Simulation summary

Within DFT-r2SCAN, Ga3CoLa (I4mm) is found to have a principal EFG component Vzz at the La site of 7.86 ×10²¹ V/m², a La-site field-gradient asymmetry parameter of 0.01, a La quadrupolar coupling constant CQ (absolute value) of 39.1 MHz, a highest zero-field quadrupole resonance frequency of the La nuclei of 8.39 MHz, a principal EFG component Vzz at the Co site of 2.21 ×10²¹ V/m² and a Co-site field-gradient asymmetry parameter of 0.22.